Calculated properties

With DFT-r2SCAN, we obtain for ZrTa [P4/nmm, no. 129] a formation energy per atom of 0.10 eV/atom.